Compound & Symmetry & Theory & Result & observed \\
\hline
ScFeIn₅ & No. 123 & r2SCAN+SOC & orbital moment of Fe for c-axis magnetisation 0.066 μ_B; Fe orbital magnetic moment (spin quantization axis along a) 0.072 μ_B & - \\
K₃GeSe₃ & No. 12 & r2SCAN+rVV10 & NN Ge–Se separation 2.36 angstrom; NN K–Se separation 3.24 angstrom & - \\
Y(SeO₃)F & No. 11 & r²SCAN & electron mass in a direction 27° away from the perpendicular to the b–c plane 1.4 m_e; electron effective mass along b 1.4 m_e; electron effective mass along a direction 27° from [001] 4.5 m_e & - \\
Sc₂Pt₃Si₅ & No. 72 & r²SCAN & CIE L* 76; CIELAB a* 1; b* value 0.00; chroma in the CIE L*a*b* colour space 1 & - \\
RbTlAgBr₆ & No. 5 & r2SCAN+rVV10 & electron effective mass along b 2.4 m_e; electron effective mass in a direction tilted 2 degrees from the perpendicular to the ab plane 8.8 m_e; electron effective mass along a direction 2° from [100] 24 m_e & - \\
ThNiPH & No. 129 & r²SCAN & Vzz(Th) 13.0 ×10²¹ V/m²; Th quadrupolar asymmetry parameter ηQ 0.00; absolute value of eQV_zz/h at the thorium nucleus 978 MHz; Th NQR frequency ν_NQR (highest line) 293 MHz; Vzz(Ni) 2.30 ×10²¹ V/m²; Ni quadrupolar asymmetry parameter ηQ 0.00 & - \\
Ba₂PbOsO₆ & No. 2 & r²SCAN & ωp 1.07 eV; root mean square (RMS) electron velocity on the Fermi surface 1.41 ×10⁵ m/s; ρ0λ product 68.9 ×10⁻¹⁶ Ω m²; minimum plasma energy ħω_p 0.87 eV; largest intraband plasma frequency 1.31 eV; resistivity–mean free path product along the best axis 48.2 ×10⁻¹⁶ Ω m² & - \\
Sc4RhPt2 & R-3m & r²SCAN & calculated band gap including spin-orbit coupling 0.00 eV & - \\
Zn2MnTeO6 & C2/c & r2SCAN+U & me* at 3° from [101̄] 0.29 m_e; electron effective mass along b 0.32 m_e; me* at 28° from [101] 0.33 m_e & - \\
Ca4Au9Al13 & P-6m2 & r²SCAN & CIE L* 80; CIELAB a* 8; b* value 8; chroma in the CIE L*a*b* colour space 11 & - \\
Co₂Ni₃ & No. 166 & r²SCAN & modulus of elasticity in shear 104 GPa; tensile modulus 269 GPa; ν 0.30; ρ 9.22 g/cm3; bulk modulus −V(∂P/∂V) 222 GPa; universal anisotropic index 1.3 & Co0.4Ni0.6 (alloy, Fm-3m): Young's modulus 199.07 GPa (film, electrodeposited), density 9 g/cm³ (film, electrodeposited) \\
AgF & No. 11 & r²SCAN & ⟨V_Bader⟩(Ag) 16.9 Å^3; ⟨V_Bader⟩(F) 11.8 Å^3 & - \\
NaCaBiCl6 & P-31c & r2SCAN+SOC & VB spin splitting 0.00 meV; valence-band spin-splitting coefficient α 0.00 eV Å; spin splitting ΔCB 0.00 meV; SOC-induced spin-splitting parameter α (conduction band) 0.00 eV Å & - \\
LaHf₂CuP₄ & No. 63 & r²SCAN & N(EF) 0.15 per eV per atom & - \\
LaAuIn & No. 189 & r²SCAN & unscreened plasma energy of the conduction electrons 2.78 eV; lowest unscreened intraband plasma energy over electric-field directions 2.13 eV; energy of the lowest plasmon mode 12.19 eV; plasmonic FOM (−Re ε/Im ε) at 633 nm 0.15; total solar absorptance of an opaque surface 42 %; daylight transmittance of a 10 nm film 21 % & - \\
Cr₅Rh₆Sn & No. 71 & r²SCAN & per-atom electron population of the occupied Cr(3d) states 4.9; occupied Cr 3d band center relative to the Fermi level -1.92 eV; per-atom electron population of the occupied Rh(4d) states 8.3; occupied Rh 4d band center relative to the Fermi level -2.72 eV; per-atom electron population of the occupied Sn(5s) states 1.3; occupied Sn 5s band center relative to the Fermi level -8.27 eV & - \\
La₄IrS₃ & No. 139 & r2SCAN+rVV10 & CIE L* 60; CIELAB a* 14; b* value -5; chroma in the CIE L*a*b* colour space 15 & - \\
YRhSi & P4/nmm & r²SCAN & NN Rh–Si separation 2.44 angstrom; NN Y–Si separation 3.00 angstrom & - \\
Ga₄SiO₈ & No. 12 & r2SCAN shifted to the HSE06 gap & index of refraction at 589 nm along a principal axis tilted 59° from a 1.80; refractive index at 589 nm at 23° to the c axis 1.83; refractive index along the b axis at 589 nm 1.84 & - \\
Fe₃NiPt₄ & No. 51 & r²SCAN & ΔHf -0.30 eV atom⁻¹ & - \\
Sr3In2O6 & I4/mmm & GW (G₀W₀@r2SCAN) & calculated band gap 2.82 eV & - \\
Rb₂TiPoS₂ & No. 63 & r2SCAN+rVV10 & valence-band separation Ev1 − Ev2 0.26 eV & - \\
CrGeON & No. 129 & r2SCAN+rVV10 & volume per atom 13.0 Å³/atom & - \\
CaMg₂Ga₆ & No. 71 & r²SCAN & optical absorption per unit volume of a small spherical particle in water between 400 and 700 nm 8.7 μm²/μm³; optical absorption per unit volume of a small spherical particle in water between 700 and 1350 nm 4.5 μm²/μm³ & - \\
Ca₂ScAu₄Ga₃ & No. 115 & r²SCAN & absolute value of eQV_zz/h at the scandium nucleus 10.1 MHz; Sc NQR frequency ν_NQR (highest line) 2.16 MHz & - \\
Ti₂FePdPt₂Al₂ & No. 115 & r²SCAN & Al NQR frequency ν_NQR (highest line) 0.228 MHz & - \\
La2AgAu4Si3 & P-4m2 & r²SCAN & ⟨V_Bader⟩(La) 21.7 Å^3; ⟨V_Bader⟩(Ag) 18.2 Å^3; ⟨V_Bader⟩(Au) 23.5 Å^3; ⟨V_Bader⟩(Si) 16.0 Å^3 & - \\
Y2Ru2Si2C & C2/m & r²SCAN & real part of the dielectric function at 633 nm 6.5; imaginary part of the dielectric function at 633 nm 15 & - \\
CsTlUCl₆ & No. 163 & r2SCAN+U & volume per atom 36.5 Å³/atom & - \\
GdTbCu₂O₂Te₂ & No. 99 & r2SCAN shifted to the HSE06 gap & RI (long-wavelength limit) 2.80; ion-clamped dielectric constant 7.83; index of refraction n for 589 nm light 3.08; long-wavelength refractive-index anisotropy 0.033; birefringence value (Δn) at λ = 589 nm 0.075; photon energy at which the direct absorption coefficient reaches 1 μm⁻¹ 2.37 eV & - \\
ordered LiVSe₁.₅S₀.₅ & No. 156 & r²SCAN & electron effective mass in the ab plane 1.5 m_e & - \\
ScTi₂Ir₃ & No. 123 & r²SCAN & ⟨V_Bader⟩(Sc) 10.1 Å^3; ⟨V_Bader⟩(Ti) 8.7 Å^3; ⟨V_Bader⟩(Ir) 21.9 Å^3 & - \\